amorphous InGaZnO4 of low density (5.24 g/cm³), O atom (bonded to 2 In and 1 Ga; 2.55 Å from the defect) at an O vacancy holding one H (charge +1; as H on metal; the missing O was bonded to 1 In and 2 Zn; nearest metals Zn at 1.8 Å, In at 2.2 Å, Zn at 2.9 Å, Ga at 3.1 Å and Ga at 3.2 Å) / r2SCAN meta-GGA (remark: not checked against measurements; a learned potential made the glass; without the cell's charged background, about 0.2 eV higher per unit of positive charge; with the core hole its sign may differ) / O 1s BE shift (initial state only) vs. mean O BE of the defect-free film: 0.24 eV / initial-state contribution to the O 1s binding energy shift, referenced to the same atom with no defect present: 0.36 eV